DFT results

| Compound | Case | Functional | Remark | Initial-state Si 2p BE shift vs. the perfect crystal (avg. of 3 atoms, 2.6 Å from defect center) [eV] | Initial-state Si 2p BE shift vs. the perfect crystal (avg. of 3 atoms, 3.2 Å from defect center) [eV] | Initial-state Si 2p BE shift vs. the perfect crystal (avg. of 5 atoms, 3.8 Å from defect center) [eV] | Initial-state Si 2p BE shift vs. the perfect crystal (avg. of 2 atoms, 4.0 Å from defect center) [eV] | Initial-state Si 2p BE shift vs. the perfect crystal (avg. of 3 atoms, 4.7 Å from defect center) [eV] |
|---|---|---|---|---|---|---|---|---|
| silicon-I | N_Si-S_Si, charge +1 | r²SCAN | such values missed their lab check; one k-point can split like atoms by about 0.3 eV; the frozen core may make Si's shifts 10 to 20% too large | 1.07 | 1.12 | 0.37 | 0.38 | 0.06 |